Computed values

formula	space group	system	theory	remark	net moment [μB/atom]
MnSe2O5	C2/c	(001) surface, 12.7 Å film	DFT-LDA	-	0.62
FePtNi	C2	(100) surface, 8.5 Å film	DFT (PBEsol)	-	1.33
K2AgVSe4(100) slab	#70	t_film = 7.3 Å	HISS	-	0.10
Cu2FeGe3	#65	-	DFT (PBEsol)	-	0.07
UNi2As2	#129	-	DFT (PBEsol)	-	0.44
FeCu8(110) slab	#139	t_film = 10.7 Å	EV93	not the ground state	0.32
Mg6MnGa2(10-10) slab	#189	t_film = 6.9 Å	DFT-LDA	not the ground state	0.40
DyAgSi	#189	-	DFT (PBEsol)	-	1.61
Pt2NiAg	P4/mmm	(110) surface, 3.9 Å film	DFT (PBEsol)	-	0.36
WIr3Co2(110) slab	#12	t_film = 5.1 Å	DFT (PBEsol)	-	0.55
EuZn2Sn2	P4/nmm	-	r2SCAN meta-GGA	-	1.39
BaLu2NiO5	Immm	-	PBEsol+SOC	-	0.15
D019 Fe3Ga(10-10) slab	-	t_film = 13.2 Å	HSEsol	-	2.03
VAu8(001) slab	#139	t_film = 4.0 Å	DFT (PBEsol)	not the ground state	0.32
Mn2ZnC(11-20) slab	#166	t_film = 7.0 Å	HISS	-	1.57
CsMnBr3	#194	-	SOGGA	not the ground state	1.00